With r2SCAN+rVV10, we obtain for polar orthorhombic (Pca21) HfO2 with uncompensated vacancies on 3.12% of the O sites ((111) film at -2% biaxial strain, Hf32O62 cell, single domain, axis 1 the long one and 3 along the polarization as counted from fluorite) (remark: not checked against measurements) a piezoelectric constant d33,f of a clamped film (along its normal) of -2.41 pm/V.

Calculations on La–Si co-doped polar o-phase ZrO2 (Pca2_1) with La on 6.25% and Si on 3.12% of cation sites, compensated by vacancies on 1.56% of O sites (no applied stress, random alloy modelled by one Zr29La2SiO63 SQS, single-domain, axis convention: 1 the longest axis, 3 parallel to P on the fluorite-referenced branch) with r2SCAN+rVV10 (remark: not checked against measurements) yield a piezoelectric constant d33,f of a clamped film (along c) of -6.15 pm/V.

Calculations on P6_3mc GaN (single-domain (0001) epitaxial film, -2% in-plane biaxial strain) with GGA-PBEsol (remark: not checked against measurements) yield a piezoelectric constant d33,f of a clamped film (along its normal) of 1.29 pm/V.

Calculations on Y-doped wurtzite GaN with Y on 8.33% of cation sites ((0001)-oriented film at +1% biaxial strain, single Ga44Y4N48 special quasirandom structure, monodomain) with r²SCAN (remark: the same calculation in r2SCAN+rVV10 missed its lab check) yield a piezoelectric constant d33,f of a clamped film (along its normal) of 3.87 pm/V.

Calculations on magnesium-doped Hf0.5Zr0.5O2 in the polar Pca2_1 phase, Mg on 3.12% of cation sites with compensating V_O on 1.56% of O sites ((111) thin film under 0% epitaxial strain, equal biaxial, one Zr16Hf15MgO63 SQS supercell, single-domain, Cartesian 1 along the longest lattice vector of the polar cell, 3 along +P with fluorite as the zero of polarization) with DFT-LDA (remark: not checked against measurements) yield a piezoelectric constant d33,f of a clamped film (along its normal) of -1.31 pm/V.

Calculations on magnesium-doped HfO2 in the polar Pca2_1 phase, Mg on 3.12% of cation sites with compensating V_O on 1.56% of O sites ((111) thin film under -3% epitaxial strain, equal biaxial, one Hf31MgO63 SQS supercell, single-domain, Cartesian 1 along the longest lattice vector of the polar cell, 3 along +P with fluorite as the zero of polarization) with GGA-PBEsol (remark: not checked against measurements) yield a piezoelectric constant d33,f of a clamped film (along its normal) of -3.40 pm/V.

Calculations on Mo-doped polar orthorhombic (Pca2_1) Hf0.5Zr0.5O2 with Mo on 12.5% of the cation sites and compensating vacancies on 6.25% of the cation sites (no applied stress, random alloy modelled by one Zr14Hf12Mo4O64 SQS, single-domain, axis convention: 1 the longest axis, 3 parallel to P on the fluorite-referenced branch) with r²SCAN (remark: not checked against measurements; the polar phase is strongly distorted; functionals disagree widely) yield a piezoelectric constant d33,f of a clamped film (along c) of -4.72 pm/V.

With GGA-PBEsol, we obtain for lanthanum-doped Hf0.5Zr0.5O2 in the polar Pca2_1 phase, La on 6.25% of cation sites with compensating V_O on 1.56% of O sites ((111) thin film under +2% epitaxial strain, equal biaxial, one Hf15Zr15La2O63 SQS supercell, single-domain, Cartesian 1 along the longest lattice vector of the polar cell, 3 along +P with fluorite as the zero of polarization) (remark: not checked against measurements) a piezoelectric constant d33,f of a clamped film (along its normal) of -1.13 pm/V.

With DFT-LDA, we obtain for wurtzite AlN with La on 8.33% of the cation sites ((0001) film at -3% biaxial strain, one quasi-random Al44La4N48 cell, single domain) (remark: the same calculation in r2SCAN+rVV10 missed its lab check) a piezoelectric constant d33,f of a clamped film (along its normal) of 3.00 pm/V.

With DFT-LDA, we obtain for wurtzite GaN with La on 16.7% of the cation sites ((0001) film at -1% biaxial strain, one quasi-random Ga40La8N48 cell, single domain) (remark: the same calculation in r2SCAN+rVV10 missed its lab check) a piezoelectric constant d33,f of a clamped film (along its normal) of 3.00 pm/V.

Calculations on o-HfO2 (Pca2₁, polar) (ε_biax = +2%, (011) film, monodomain, axes: 1 long, 3 along P (P = 0 in fluorite)) with DFT-LDA (remark: not checked against measurements) yield a piezoelectric constant d33,f of a clamped film (along its normal) of -2.22 pm/V.

Calculations on Ti-doped polar orthorhombic Hf0.5Zr0.5O2 (Pca2₁) with Ti on 6.25% of cation sites ((001) thin film under +3% epitaxial strain, equal biaxial, one Hf15Zr15Ti2O64 SQS supercell, single-domain, Cartesian 1 along the longest lattice vector of the polar cell, 3 along +P with fluorite as the zero of polarization) with DFT-LDA (remark: not checked against measurements) yield a piezoelectric constant d33,f of a clamped film (along its normal) of -7.48 pm/V.

With r²SCAN, we obtain for o-Hf0.5Zr0.5O2 (Pca2₁, polar) ((011) thin film under -1% epitaxial strain, equal biaxial, one Hf16Zr16O64 SQS supercell, single-domain, Cartesian 1 along the longest lattice vector of the polar cell, 3 along +P with fluorite as the zero of polarization) (remark: not checked against measurements) a piezoelectric constant d33,f of a clamped film (along its normal) of -1.23 pm/V.

Calculations on wurtzite AlN with Zn on 16.7% of the cation sites and Si on 16.7% of the cation sites ((0001) film at +2% biaxial strain, one quasi-random Al32Zn8Si8N48 cell, single domain) with GGA-PBEsol (remark: the same calculation in r2SCAN+rVV10 missed its lab check) yield a piezoelectric constant d33,f of a clamped film (along its normal) of 5.28 pm/V.

With r2SCAN+rVV10, we obtain for polar orthorhombic (Pca21) HfO2 with Sr on 3.12% of the cation sites and compensating vacancies on 1.56% of the O sites ((001) film at +3% biaxial strain, one quasi-random Hf31SrO63 cell, single domain, axis 1 the long one and 3 along the polarization as counted from fluorite) (remark: not checked against measurements) a piezoelectric constant d33,f of a clamped film (along its normal) of -9.91 pm/V.

Calculations on Sc-doped wurtzite AlN with Sc on 41.7% of cation sites ((0001)-oriented film at +2% biaxial strain, single Al28Sc20N48 special quasirandom structure, monodomain) with r2SCAN+rVV10 (remark: not checked against measurements; functionals disagree widely) yield a piezoelectric constant d33,f of a clamped film (along its normal) of 31.39 pm/V.

With r2SCAN+rVV10, we obtain for Sc-doped wurtzite GaN with Sc on 8.33% of cation sites ((0001)-oriented film at -1% biaxial strain, single Ga44Sc4N48 special quasirandom structure, monodomain) (remark: this method missed its lab check) a piezoelectric constant d33,f of a clamped film (along its normal) of 2.19 pm/V.

With r²SCAN, we obtain for wurtzite AlN with Ca on 16.7% of the cation sites and Zr on 16.7% of the cation sites ((0001) film at 0% biaxial strain, one quasi-random Al32Ca8Zr8N48 cell, single domain) (remark: the same calculation in r2SCAN+rVV10 missed its lab check) a piezoelectric constant d33,f of a clamped film (along its normal) of 7.58 pm/V.

Calculations on magnesium-doped ZrO2 in the polar Pca2_1 phase, Mg on 3.12% of cation sites with compensating V_O on 1.56% of O sites ((001) thin film under +2% epitaxial strain, equal biaxial, one Zr31MgO63 SQS supercell, single-domain, Cartesian 1 along the longest lattice vector of the polar cell, 3 along +P with fluorite as the zero of polarization) with DFT-LDA (remark: not checked against measurements) yield a piezoelectric constant d33,f of a clamped film (along its normal) of -6.46 pm/V.

With r2SCAN+rVV10, we obtain for polar orthorhombic (Pca21) Hf0.5Zr0.5O2 with Y on 12.5% of the cation sites and compensating vacancies on 3.12% of the O sites ((111) film at +2% biaxial strain, one quasi-random Hf14Zr14Y4O62 cell, single domain, axis 1 the long one and 3 along the polarization as counted from fluorite) (remark: not checked against measurements; the polar phase is strongly distorted) a piezoelectric constant d33,f of a clamped film (along its normal) of 3.26 pm/V.

With GGA-PBEsol, we obtain for lutetium-doped ZrO2 in the polar Pca2_1 phase, Lu on 6.25% of cation sites with compensating V_O on 1.56% of O sites ((111) thin film under 0% epitaxial strain, equal biaxial, one Zr30Lu2O63 SQS supercell, single-domain, Cartesian 1 along the longest lattice vector of the polar cell, 3 along +P with fluorite as the zero of polarization) (remark: not checked against measurements) a piezoelectric constant d33,f of a clamped film (along its normal) of -1.46 pm/V.

Calculations on Sn-doped polar orthorhombic HfO2 (Pca2₁) with Sn on 6.25% of cation sites ((001) thin film under +2% epitaxial strain, equal biaxial, one Hf30Sn2O64 SQS supercell, single-domain, Cartesian 1 along the longest lattice vector of the polar cell, 3 along +P with fluorite as the zero of polarization) with r²SCAN (remark: not checked against measurements) yield a piezoelectric constant d33,f of a clamped film (along its normal) of -6.66 pm/V.

Calculations on gadolinium-doped ZrO2 in the polar Pca2_1 phase, Gd on 12.5% of cation sites with compensating V_O on 3.12% of O sites ((001) thin film under 0% epitaxial strain, equal biaxial, one Zr28Gd4O62 SQS supercell, single-domain, Cartesian 1 along the longest lattice vector of the polar cell, 3 along +P with fluorite as the zero of polarization) with GGA-PBEsol (remark: not checked against measurements; a more distorted form of the stress-free polar phase is lower) yield a piezoelectric constant d33,f of a clamped film (along its normal) of -2.86 pm/V.

With GGA-PBEsol, we obtain for wurtzite Al0.75Sc0.25N with Ga on 16.7% of the cation sites ((0001) film at +3% biaxial strain, one quasi-random Al28Sc12Ga8N48 cell, single domain) (remark: the same calculation in r2SCAN+rVV10 missed its lab check) a piezoelectric constant d33,f of a clamped film (along its normal) of 18.17 pm/V.